DFT results

formula & symmetry & system & method & remark & result \\
\hline
orthorhombic Mo$_2$InFeMg$_2$O$_8$ & Imm2 & - & r2SCAN+U & - & volume 11.7 Å³/atom \\
monoclinic KSbO$_2$ & C2/c & light: 405, lifetime: 1, gap: HSE06, bands: semilocal & a photovoltaic cell's simulation (drift-diffusion, with HSE06's gap and AMSET on r2SCAN's bands) & - & cell efficiency under the laser at 405 nm 23.2 %; open-circuit voltage under the laser at 405 nm 2.20 V; short-circuit current per watt under the laser at 405 nm 205 mA/W; fill factor under the laser at 405 nm 51 % \\
orthorhombic SrTaCu$_2$As$_3$ (strontium tantalum copper arsenide) & Pnma & - & r2SCAN & - & density 7.65 g/cm³; energy above competing phases 37 meV/atom; cohesive energy 4.33 eV/atom; states at Fermi level 0.15 per eV per atom \\
triclinic Re$_3$Se$_4$F & P-1 & - & r2SCAN+rVV10 & - & density 9.20 g/cm³; energy above competing phases -76 meV/atom; cohesive energy 5.24 eV/atom \\
cubic intermetallic Hf$_2$TcPd & Fm-3m & - & r2SCAN & - & bulk modulus 182 GPa \\
orthorhombic TaMo$_2$C$_2$ (tantalum molybdenum carbide) & Cmc2$_1$ & - & r2SCAN & - & volume 11.9 Å³/atom \\
monoclinic BaCo$_2$NbN$_3$ (barium cobalt niobium nitride) & Cc & - & r2SCAN & - & largest atomic moment 1.74 μB; magnetisation 0.00 T; lead of parallel spins over the best other order -27 meV per magnetic atom \\
cubic Ti$_7$CrC$_8$ (titanium chromium carbide) & Fm-3m & - & r2SCAN & - & calculated band gap 0.00 eV \\
Ti4FeCoPd3Sn4 & P42mc & - & r2SCAN & - & density 7.80 g/cm³; energy above competing phases 35 meV/atom; cohesive energy 4.61 eV/atom; states at Fermi level 0.27 per eV per atom \\
delta-Al$_3$Ni$_2$ & P-3m1 & - & PBEsol & - & volume 13.5 Å³/atom \\
Cu3MgSi4O12 & Pmc21 & - & r2SCAN+U & - & shear modulus 32 GPa; Young's modulus 79 GPa \\
monoclinic Cu$_2$PtRuO$_5$ (copper platinum ruthenium oxide) & P2/m & - & r2SCAN & the magnetic order is undecided & net magnetic moment 0.04 μB/atom \\
In2MoO6 & C2/c & - & r2SCAN+rVV10 & - & volume 11.9 Å³/atom \\
tetragonal MoCsO$_3$F & P4bm & (100) slab & r2SCAN+rVV10 & - & surface energy 0.62 J/m2 \\
Nb2V4O9 & P-3c1 & - & r2SCAN & - & volume 10.8 Å³/atom \\
tetragonal CoBr$_2$ (cobalt bromide) & I-42d & - & r2SCAN+rVV10 & - & volume 27.9 Å³/atom \\